Simulation summary

When PtCoTi2Zr2 (C2/m, monoclinic) (+2% biaxial strain in the (100) plane) is calculated with EAM (force field), the strain energy per atom is 6.501 meV atom⁻¹ and the average of the two in-plane principal stresses (tension taken as positive) is 2.876 GPa.
We ran PW91 on Sn3SiO8 (Cmmm, orthorhombic) (+3% uniaxial strain along [001]) and found that its strain energy per atom is 9.422 meV atom⁻¹ and its axial stress under uniaxial loading (tensile positive) is 8.418 GPa.
We ran PET-OMat-S+D3(BJ) (machine-learned potential) on AuAlSe2 (Pmn21) (+1.2% uniaxial strain along [100]) and found that its strain energy per atom is 0.737 meV atom⁻¹ and its axial stress under uniaxial loading (tensile positive) is 0.862 GPa.
We ran MACE-MPA-0+D3(BJ) (machine-learned potential) on Mg3H4O5 (P-3m1, trigonal) (+0.8% uniaxial strain along [1-100]) and found that its strain energy per atom is 0.303 meV atom⁻¹ and its axial stress under uniaxial loading (tensile positive) is 1.452 GPa.
We ran DFT-PBEsol on Si4Ge3Sn (Pm) (+2% biaxial strain in the (001) plane) and found that its strain energy per atom is 8.955 meV atom⁻¹ and its average of the two in-plane principal stresses (tension taken as positive) is 3.187 GPa.
When CeNO4 (Cmcm, orthorhombic) (+1.5% uniaxial strain along [100]) is calculated with MACE-MPA-0 (machine-learned potential), the strain energy per atom is 0.376 meV atom⁻¹ and the axial stress under uniaxial loading (tensile positive) is 0.427 GPa.
We ran r²SCAN+D3(BJ) on PtHfS2Se2 (P3m1, trigonal) (-1% uniaxial strain along [1-100]) and found that its strain energy per atom is 1.017 meV atom⁻¹ and its axial stress under uniaxial loading (tensile positive) is -1.405 GPa.
When MoWS2Te2 (P3m1, trigonal) (-3% biaxial strain in the (0001) plane, other dimensions held) is calculated with PBE+D3(BJ), the strain energy per atom is 28.73 meV atom⁻¹ and the average of the two in-plane principal stresses (tension taken as positive) is -7.689 GPa.
We ran DFT (LDA) on CdHg2Te3 (Imm2) (+1.2% biaxial strain in the (001) plane) and found that its strain energy per atom is 1.169 meV atom⁻¹ and its average of the two in-plane principal stresses (tension taken as positive) is 0.469 GPa.
We ran DFT-PBEsol on a free-standing 2D crystal of GeSSe (+2% biaxial strain in its plane) and found that its strain energy per atom is 7.379 meV atom⁻¹ and its average in-plane stress (tensile positive) is 1.932 N/m.
We ran PET-MAD-S 1.6 (machine-learned potential) on SnPbAg2S4 (C2/m, monoclinic) (-1.6% uniaxial strain along [100]) and found that its strain energy per atom is 0.891 meV atom⁻¹ and its axial stress under uniaxial loading (tensile positive) is -0.841 GPa.
When BiNbLi2O6 (R3, rhombohedral) (+1.2% biaxial strain in the (0001) plane) is calculated with MACE-MPA-0 (machine-learned potential), the strain energy per atom is 2.439 meV atom⁻¹ and the average of the two in-plane principal stresses (tension taken as positive) is 2.562 GPa.
When Nb3Te4 (P6_3/m, hexagonal) (+0.5% biaxial strain in the (0001) plane) is calculated with SevenNet-l3i5 (machine-learned potential), the strain energy per atom is 0.272 meV atom⁻¹ and the average of the two in-plane principal stresses (tension taken as positive) is 0.327 GPa.
We ran SevenNet-0 (machine-learned potential) on WMoN2 (Pmm2) (+1.5% uniaxial strain along [100], other dimensions held) and found that its strain energy per atom is 3.304 meV atom⁻¹ and its axial stress under uniaxial loading (tensile positive) is 6.651 GPa.
When ScInAlN3 (Imm2) (-1% uniaxial strain along [001]) is calculated with DFT-PBE, the strain energy per atom is 1.161 meV atom⁻¹ and the axial stress under uniaxial loading (tensile positive) is -3.388 GPa.
We ran MACE-MPA-0 (machine-learned potential) on NiCo3Si8 (R-3m, rhombohedral) (-3% biaxial strain in the (0001) plane) and found that its strain energy per atom is 26.80 meV atom⁻¹ and its average of the two in-plane principal stresses (tension taken as positive) is -10.72 GPa.
We ran DFT-PBEsol on AlGa2InSb4 (Pmm2, orthorhombic) (-0.75% biaxial strain in the (100) plane) and found that its strain energy per atom is 1.154 meV atom⁻¹ and its average of the two in-plane principal stresses (tension taken as positive) is -0.781 GPa.
We ran DFT-PBE on La2NP (R-3m, rhombohedral) (+1% biaxial strain in the (0001) plane, other dimensions held) and found that its strain energy per atom is 2.864 meV atom⁻¹ and its average of the two in-plane principal stresses (tension taken as positive) is 2.003 GPa.
We ran GFN1-xTB (tight binding) on a free-standing 2D crystal of ZrS2 (+2% biaxial strain in its plane) and found that its strain energy per atom is 6.505 meV atom⁻¹ and its average in-plane stress (tensile positive) is 1.212 N/m.
We ran DFT (LDA) on CdI2-type HfS2 (+1% biaxial strain in the (0001) plane) and found that its strain energy per atom is 1.970 meV atom⁻¹ and its average of the two in-plane principal stresses (tension taken as positive) is 1.715 GPa.
When Mo4S7Se (P3m1, trigonal) (-1% biaxial strain in the (0001) plane) is calculated with MACE-MPA-0+D3(BJ) (machine-learned potential), the strain energy per atom is 4.057 meV atom⁻¹ and the average of the two in-plane principal stresses (tension taken as positive) is -3.684 GPa.
When Ga2In2N3As (Pmm2, orthorhombic) (+0.5% biaxial strain in the (100) plane) is calculated with GFN1-xTB (tight binding), the strain energy per atom is 0.380 meV atom⁻¹ and the average of the two in-plane principal stresses (tension taken as positive) is 0.722 GPa.
When W6Ti (Fmmm, orthorhombic) (-1.2% biaxial strain in the (001) plane) is calculated with PET-OMAD-S (machine-learned potential), the strain energy per atom is 5.972 meV atom⁻¹ and the average of the two in-plane principal stresses (tension taken as positive) is -5.187 GPa.
When Au2CuSn3 (Cm) (-2% biaxial strain in the (010) plane) is calculated with PET-OMat-S (machine-learned potential), the strain energy per atom is 6.170 meV atom⁻¹ and the average of the two in-plane principal stresses (tension taken as positive) is -2.200 GPa.
We ran DFT-PBE on WO3 (Pm-3m) (+1% biaxial strain in the (110) plane) and found that its strain energy per atom is 3.724 meV atom⁻¹ and its average of the two in-plane principal stresses (tension taken as positive) is 4.250 GPa.
We ran PET-MAD-S 1.6 (machine-learned potential) on W2MoO9 (Cmmm) (-1% uniaxial strain along [010]) and found that its strain energy per atom is 1.628 meV atom⁻¹ and its axial stress under uniaxial loading (tensile positive) is -3.551 GPa.
When Pb2SbBr (P3m1, trigonal) (-0.75% biaxial strain in the (0001) plane) is calculated with PET-OMat-S (machine-learned potential), the strain energy per atom is 0.609 meV atom⁻¹ and the average of the two in-plane principal stresses (tension taken as positive) is -0.320 GPa.
We ran DFT (LDA) on Al2NP (P3m1) (+2.25% shear strain between [0001] and [1-100]) and found that its strain energy per atom is 1.128 meV atom⁻¹ and its tangential stress is 1.087 GPa.
When CoIr2Ru2 (R3m, rhombohedral) (+4.5% uniaxial strain along [0001]) is calculated with PET-OMat-S (machine-learned potential), the strain energy per atom is 38.56 meV atom⁻¹ and the axial stress under uniaxial loading (tensile positive) is 19.10 GPa.
When polar orthorhombic ZrO2 (-3.6% biaxial strain in the (100) plane) is calculated with PET-OMat-S (machine-learned potential), the strain energy per atom is 36.11 meV atom⁻¹ and the average of the two in-plane principal stresses (tension taken as positive) is -13.06 GPa.
When ZnWO4 (P2/c) (+1.5% shear strain between [100] and [010]) is calculated with DFT-PBE, the strain energy per atom is 0.140 meV atom⁻¹ and the tangential stress is 0.254 GPa.
When CdNiSe2 (R3m) (+1.6% biaxial strain in the (0001) plane, other dimensions held) is calculated with PET-OMat-S (machine-learned potential), the strain energy per atom is 4.466 meV atom⁻¹ and the average of the two in-plane principal stresses (tension taken as positive) is 1.815 GPa.